Computed values

When KLi3TiS4 (P-43m) is calculated with GW (G0W0@r2SCAN), the calculated band gap E_g is 5.05 eV. When H2 Hg1 O4 P1 (P2₁/c, No. 14) is calculated with HSE06+D3, the heat of formation is -1.49 eV/atom. We ran r2SCAN on A-type Y₂O₃ (temperature: 300) and found that its lattice contribution to the thermal conductivity at room temperature, maximized over direction (Boltzmann equation, r2SCAN functional) is 5.89 W m⁻¹ K⁻¹, its minimum principal component of κ_ph(300 K) from the BTE at the r²SCAN level is 5.76 W m⁻¹ K⁻¹, its κ_L anisotropy (max/min) at room temperature from the r²SCAN phonon BTE is 1.02, its lattice contribution to the thermal conductivity at room temperature (directional average, single isotope per element, r2SCAN + BTE) is 5.85 W m⁻¹ K⁻¹, its average phonon broadening relative to mode frequency at room temperature from the BTE with the r2SCAN functional is 3.4 % and its wave-like tunneling fraction of the lattice thermal conductivity at room temperature from the Boltzmann transport equation with r2SCAN is 6 %. We ran r2SCAN on Al2 Fe1 Ru1 (I4/mmm, No. 139) and found that its calculated band gap E_g is 0.00 eV.